DFT results

K3Na3CoF8 [R-3m, no. 166]
functional: HSE
sizes of the largest moments within atomic spheres (Co): 2.67 μB